First-principles data

An Al atom (bonded to 4 O at 1.74 to 1.79 Å; 2.2 Å from the defect's centre; 0.1 Å into the amorphous InGaZnO4 from the interface) at an O vacancy (charge 0; 0.2 Å into the amorphous InGaZnO4 from the interface) in a stack of amorphous Al2O3 film on amorphous InGaZnO4 was studied in r2SCAN ΔSCF on HSE06 geometries (remark: atoms' shifts narrowly missed their lab check; one small model of the interface; the frozen core made Al's shifts 12% off in test molecules), where its Al 2p CLS vs. the same atom with the defect absent equals 0.09 eV.

Within HSE06 ΔSCF on r2SCAN+rVV10 geometries, an N atom (in C2H6N; bonded to 2 C, and to 2 Zn of the surface) of the adsorbed product of the step Zr(NMe2)4 → Zr(NMe2)3* + NMe2* on adsorbate-free wurtzite-type ZnO(10-10) (coverage 0.75 per nm²) (remark: not checked against measurements; the product may have lower forms) is found to have a binding-energy shift of the N 1s photoelectron peak relative to the N site bonded to 2 C and Zr in the gas-phase TDMAZ precursor of 0.27 eV.